formula & symmetry & method & formation energy from the elements [eV atom⁻¹] \\
\hline
BaCdLa2O5 & Immm & PBEsol & -2.67 \\